HSE06 hybrid DFT predicts that intermetallic Zr$_{8}$TaW (space group P$\bar{1}$) (remark: doubtful: the cell and its end members may not have kept one structure) has a formation energy referenced to the I4/m phases of Zr$_{4}$W and Zr$_{4}$Ta of -8.756 meV atom⁻¹.